DFT results

According to LC-ωPBE-D3(BJ)/SMD//B3LYP-D4 with no outer waters, the aqueous equilibrium [Sn(OH)6]²⁻ + C3H4O4 ⇌ [Sn(C3H2O4)(OH)4]²⁻ + 2 H2O (ligand, in any protonation state: malonate) (remark: not checked against measurements, and ωB97M-V/SMD's mean absolute error on binding constants is 8.1 log units) has a log10 of the equilibrium constant at 25 °C of 17.8.
According to PBE0-D3(BJ)/SMD//B3LYP-D4 with no outer waters, the solution-phase reaction HF + [MoO3F2(H2O)]²⁻ → H2O + [MoO2F3(OH)]²⁻ (solvent: water) (remark: not checked against measurements, and ωB97M-V/SMD's mean absolute error on binding constants is 8.1 log units) has a log10 of the equilibrium constant at 25 °C of 6.8.
At the PBE0-D3(BJ)/SMD//B3LYP-D4 with no outer waters level, the ligand exchange reaction [RuO(H2O)5]²⁺ + H2O2 → [Ru(HO2)(OH)(H2O)4]²⁺ + H2O in water (ligand, in any protonation state: peroxide) (remark: not checked against measurements, and ωB97M-V/SMD's mean absolute error on binding constants is 8.1 log units) shows a log10 of the equilibrium constant at 25 °C of 4.0.
According to PBE0-D3(BJ)/SMD//B3LYP-D4 with no outer waters, [MoO2F(OH)(H2O)2](aq) + HF(aq) = [MoO2F2(H2O)2](aq) + H2O (remark: not checked against measurements, and ωB97M-V/SMD's mean absolute error on binding constants is 8.1 log units) has a log10 of the equilibrium constant at 25 °C of 5.0.
According to ωB97M-V/SMD//B3LYP-D4 with 12 explicit outer waters, the solution-phase reaction C6H6O2 + [SiO(C6H4O2)(OH)2]²⁻ → H2O + [Si(C6H4O2)2(OH)2]²⁻ (solvent: water) (ligand, in any protonation state: catecholate) (remark: not checked against measurements, and ωB97M-V/SMD's mean absolute error on binding constants is 1.8 log units) has a log10 of the equilibrium constant at 25 °C of 9.2 and a standard Gibbs energy of reaction at 25 °C of -52.3 kJ/mol.
According to PBE0-D3(BJ)/SMD//B3LYP-D4 with no outer waters and a literature proton hydration energy, the proton-assisted ligand exchange of aqueous [AsCl(OH)2] with Cl⁻ ([AsCl(OH)2] + Cl⁻ + H⁺ ⇌ [AsCl2(OH)] + H2O) (remark: not checked against measurements, and ωB97M-V/SMD's mean absolute error on binding constants is 8.1 log units) has a log10 of the equilibrium constant at 25 °C of 4.8.
According to r2SCAN-D4/SMD//B3LYP-D4 with 12 explicit outer waters, the aqueous equilibrium [WOCl(OH)2(H2O)2] + Cl⁻ + H⁺ ⇌ [WOCl2(OH)(H2O)2] + H2O (remark: not checked against measurements, and ωB97M-V/SMD's mean absolute error on binding constants is 1.8 log units) has a log10 of the equilibrium constant at 25 °C of 0.3.
At the ωB97M-V/C-PCM//B3LYP-D4 with no outer waters level, the aqueous equilibrium [MoO4]²⁻ + C9H7NO ⇌ [MoO3(C9H6NO)(OH)]²⁻ (ligand, in any protonation state: 8-hydroxyquinolinate) (remark: not checked against measurements, and ωB97M-V/SMD's mean absolute error on binding constants is 8.1 log units) shows a log10 of the equilibrium constant at 25 °C of -5.4.
According to ωB97M-V/C-PCM//B3LYP-D4 with no outer waters, the aqueous complexation reaction [TiO(OH)4]²⁻ + C6H6O2 = [TiO(C6H4O2)(OH)2]²⁻ + 2 H2O (ligand, in any protonation state: catecholate) (remark: not checked against measurements, and ωB97M-V/SMD's mean absolute error on binding constants is 8.1 log units) has a log10 of the equilibrium constant at 25 °C of 14.6.
At the ωB97M-V/SMD//B3LYP-D4 with 12 explicit outer waters plus a DLPNO-CCSD(T) correction found without them level, the aqueous equilibrium [WO3(OH)]⁻ + HF + H2O ⇌ [WO2F(OH)2(H2O)]⁻ (remark: not checked against measurements, and ωB97M-V/SMD's mean absolute error on binding constants is 1.8 log units) shows a log10 of the equilibrium constant at 25 °C of 4.1.
According to DLPNO-CCSD(T)/CBS//B3LYP-D4 plus ωB97M-V/SMD solvation with no outer waters, the aqueous equilibrium [SiO2(OH)2]²⁻ + C2H5NO2 + H2O ⇌ [Si(C2H4NO2)(OH)5]²⁻ (ligand, in any protonation state: glycinate) (remark: not checked against measurements, and ωB97M-V/SMD's mean absolute error on binding constants is 8.1 log units) has a log10 of the equilibrium constant at 25 °C of -2.0.
According to DLPNO-CCSD(T)/CBS//B3LYP-D4 plus ωB97M-V/SMD solvation with no outer waters, the aqueous equilibrium [WO3(OH)]⁻ + H3PO4 + H2O ⇌ [WO2(HPO4)(OH)(H2O)2]⁻ (ligand, in any protonation state: phosphate) (remark: not checked against measurements, and ωB97M-V/SMD's mean absolute error on binding constants is 8.1 log units) has a log10 of the equilibrium constant at 25 °C of 2.9.
According to PBE0-D3(BJ)/SMD//B3LYP-D4 with no outer waters, [Hf(OH)4(H2O)2](aq) + C2H4O2(aq) = [Hf(C2H3O2)(OH)3(H2O)2](aq) + H2O (ligand, in any protonation state: acetate) (remark: not checked against measurements, and ωB97M-V/SMD's mean absolute error on binding constants is 8.1 log units) has a log10 of the equilibrium constant at 25 °C of 6.0.
At the PBE0-D3(BJ)/SMD//B3LYP-D4 with 12 explicit outer waters level, the solution-phase reaction C4H6O5 + [MoO4]²⁻ → H2O + [MoO2(C4H3O5)(OH)]²⁻ (solvent: water) (ligand, in any protonation state: L-malate) (remark: not checked against measurements, and ωB97M-V/SMD's mean absolute error on binding constants is 1.8 log units) shows a log10 of the equilibrium constant at 25 °C of 4.2.
According to ωB97M-V/SMD//B3LYP-D4 with 12 explicit outer waters plus a DLPNO-CCSD(T) correction found without them, the exchange equilibrium [Pt(OH)6]^2- + Cl^- + H^+ <=> [PtCl(OH)5]^2- + H2O in aqueous medium (remark: not checked against measurements, and ωB97M-V/SMD's mean absolute error on binding constants is 1.8 log units) has a log10 of the equilibrium constant at 25 °C of 8.2.
According to ωB97M-V/SMD//B3LYP-D4 with 12 explicit outer waters, [MoO2(OH)2(H2O)](aq) + C3H6O3(aq) = [MoO2(C3H5O3)(OH)(H2O)](aq) + H2O (ligand, in any protonation state: L-lactate) (remark: not checked against measurements, and ωB97M-V/SMD's mean absolute error on binding constants is 1.8 log units) has a log10 of the equilibrium constant at 25 °C of 6.0 and a standard Gibbs energy of reaction at 25 °C of -34.0 kJ/mol.
At the LC-ωPBE-D3(BJ)/SMD//B3LYP-D4 with no outer waters level, the ligand exchange [VO(O2)(OH)(H2O)3] + H2O2 → [VO(HO2)(O2)(H2O)] + 3 H2O in water (ligand, in any protonation state: peroxide) (remark: not checked against measurements, and ωB97M-V/SMD's mean absolute error on binding constants is 8.1 log units) shows a log10 of the equilibrium constant at 25 °C of 9.5.
At the r2SCAN-D4/SMD//B3LYP-D4 with 12 explicit outer waters level, the aqueous equilibrium [MoO3Cl]⁻ + Cl⁻ + H2O + H⁺ ⇌ [MoO2Cl2(OH)(H2O)]⁻ (remark: not checked against measurements, and ωB97M-V/SMD's mean absolute error on binding constants is 1.8 log units) shows a log10 of the equilibrium constant at 25 °C of -4.0.
According to r2SCAN-D4/SMD//B3LYP-D4 with no outer waters, [MoO2(OH)2(H2O)](aq) + C2H5NO2(aq) = [MoO2(C2H4NO2)(OH)(H2O)](aq) + H2O (ligand, in any protonation state: acetohydroxamate) (remark: not checked against measurements, and ωB97M-V/SMD's mean absolute error on binding constants is 8.1 log units) has a log10 of the equilibrium constant at 25 °C of 7.2.
According to LC-ωPBE-D3(BJ)/SMD//B3LYP-D4 with no outer waters, the ligand-exchange equilibrium [VO2(OH)2]⁻ + H2O2 ⇌ [VO(O2)(OH)2]⁻ + H2O in water (ligand, in any protonation state: peroxide) (remark: not checked against measurements, and ωB97M-V/SMD's mean absolute error on binding constants is 8.1 log units) has a log10 of the equilibrium constant at 25 °C of 4.2.
At the DLPNO-CCSD(T)/CBS//B3LYP-D4 plus ωB97M-V/SMD solvation with no outer waters level, the aqueous equilibrium [SiO(OH)3]⁻ + C6H6O3 ⇌ [Si(C6H5O3)(OH)4]⁻ (ligand, in any protonation state: maltolate) (remark: not checked against measurements, and ωB97M-V/SMD's mean absolute error on binding constants is 8.1 log units) shows a log10 of the equilibrium constant at 25 °C of -2.0.
According to ωB97M-V/C-PCM//B3LYP-D4 with no outer waters, the aqueous equilibrium [Hf(OH)4(H2O)2] + NH2OH ⇌ [Hf(NH2O)(OH)3(H2O)2] + H2O (ligand, in any protonation state: hydroxylamine) (remark: not checked against measurements, and ωB97M-V/SMD's mean absolute error on binding constants is 8.1 log units) has a log10 of the equilibrium constant at 25 °C of 1.9.
According to PBE0-D3(BJ)/SMD//B3LYP-D4 with no outer waters, the reaction [ReO2(O2)(OH)(H2O)] + H2O2 ⇌ [ReO3(HO2)(H2O2)(H2O)] in aqueous solution (ligand, in any protonation state: peroxide) (remark: not checked against measurements, and ωB97M-V/SMD's mean absolute error on binding constants is 8.1 log units) has a log10 of the equilibrium constant at 25 °C of -3.5.
At the DLPNO-CCSD(T)/CBS//B3LYP-D4 plus ωB97M-V/SMD solvation with no outer waters level, [Hf(OH)4(H2O)2](aq) + H2O2(aq) = [Hf(HO2)(OH)3(H2O)2](aq) + H2O (ligand, in any protonation state: peroxide) (remark: not checked against measurements, and ωB97M-V/SMD's mean absolute error on binding constants is 8.1 log units) shows a log10 of the equilibrium constant at 25 °C of 1.0.